DFT results

Formula & Space group & Method & Result \\
\hline
Zr$_{3}$HfSe$_{8}$ & P1 & DFT (r2SCAN) & mean distance from Hf to its 7 nearest neighbours 2.739 Å \\
Sc4HfTi3Ir6 & Cm & DFT (r2SCAN) & mean distance from Hf to its 7 nearest neighbours 2.724 Å; mean distance from Ti to its 7 nearest neighbours 2.684 Å \\